Simulation summary

crystal & system & functional & remark & distance from O to its nearest bonded Ru neighbour [angstrom] & longest O–Ru bond [angstrom] & surface–adsorbate O–Ti bond length [angstrom] \\
\hline
Ru(0001), with a quarter layer of O in hcp hollows (2×2) & surface O atom (bonded to 3 Ru, and to Ti of the adsorbate; 0.3 Å above the adsorbate-free surface's top heavy atom; one of 2 alike) beside the adsorbed product of the step Ti(NMe2)4 → Ti(NMe2)3* + NMe2*, coverage 0.99 per nm² & r2SCAN+rVV10 & the product may have lower forms & 2.06 & 2.21 & 1.89 \\